{"formula": "MgAl2Se4", "case": "Cd substituting for Al in a sheet, 1 in 8", "xc": "PBEsol", "remark": "doubtful: the moment doesn't fit the electron count, so bands are partly filled on this k-mesh", "net spin moment of the cell [μB]": 0.638, "largest spin moment on one atom [μB]": 0.127}
{"formula": "LaPdAuIn", "sg": "R3m, rhombohedral", "xc": "PET-MAD-S 1.6 (machine-learned potential)", "bulk modulus [GPa]": 75}
{"formula": "TiRu3Al2", "sg": "Cmmm, orthorhombic", "case": "(010) surface, 12.7 Å slab", "xc": "r²SCAN", "density of states within about 0.2 eV of the Fermi level [states/eV per atom]": 0.752}
{"formula": "Ca5Mg", "sg": "P4/mmm, tetragonal", "case": "neutral vacancy on the calcium sublattice (site 3 of 3), Ca-rich case, periodic cell with 24 atoms", "xc": "LDA", "defect formation energy [eV]": 1.24}
{"formula": "Ir2RhAl8", "sg": "Immm", "case": "(001) surface, 11.4 Å film", "xc": "r2SCAN+SOC", "density of states within about 0.2 eV of the Fermi level [states/eV per atom]": 0.303}
{"formula": "Zr5Ge4", "sg": "P63/mcm", "case": "Sc substituting for Zr (8-fold site), 1 in 20", "xc": "PBEsol", "substitution energy [eV]": 0.33}
{"formula": "Sc8AgGa2", "sg": "C2/m, monoclinic", "xc": "HSE06", "density of states within about 0.4 eV of the Fermi level [states/eV per atom]": 0.778}
{"formula": "CaCu2O3", "sg": "Pmmn, orthorhombic", "case": "cobalt incorporated on the calcium sublattice, 1 out of 8", "xc": "PBEsol", "density of states within about 0.4 eV of the Fermi level [states/eV per atom]": 0.319, "spin polarisation near the Fermi level [%]": -7.52, "largest spin moment on one atom [μB]": 2.423}
{"formula": "Ba2GeBi5", "sg": "I4mm, tetragonal", "case": "neutral vacancy on the bismuth sublattice (12-fold site), 32-atom host supercell, chemical potentials taken from the elemental phases", "xc": "PBEsol", "defect formation energy [eV]": 0.48}
{"formula": "Mg2Hg2Te3Se", "sg": "Pm", "xc": "r²SCAN", "mean distance from Te to its 4 nearest neighbours [Å]": 2.816, "mean distance from Se to its 4 nearest neighbours [Å]": 2.645}
{"formula": "Mg3CdSe4", "sg": "P-43m, cubic", "case": "antimony incorporated on the selenium sublattice, 1 out of 16", "xc": "PBEsol", "net spin moment of the cell [μB]": 1, "largest spin moment on one atom [μB]": 0.293}
{"formula": "SrTiF5", "sg": "C2/c", "case": "Pb substituting for Ti, 1 in 4", "xc": "r²SCAN", "lattice constant a [Å]": 6.954, "lattice constant b [Å]": 7.314, "lattice constant c [Å]": 7.781, "mean distance from the doped site to its 6 nearest neighbours [Å]": 2.446, "change in volume per atom [%]": 5.104}
{"formula": "Fe2Ni", "sg": "Pnma, orthorhombic", "case": "(001) surface, 11.3 Å slab", "xc": "PBEsol+DMFT", "largest lasting moment of a d shell in the paramagnet [μB]": 2.714, "largest instantaneous moment of a d shell [μB]": 2.872}
{"formula": "RbLi2SbBr6", "sg": "R-3, rhombohedral", "case": "cadmium incorporated on the antimony sublattice, 1 out of 4", "xc": "MACE-MPA-0 (machine-learned potential)", "substitution energy [eV]": -0.26}
{"formula": "distrontium stannate", "sg": "Cmce, orthorhombic", "xc": "HSE06+BSE", "refractive index at 589 nm with excitons": 2.025}
{"formula": "TiAg2", "sg": "P6/mmm, hexagonal", "case": "(10-11) surface, 6.7 Å slab", "xc": "r²SCAN", "work function [eV]": 4.40}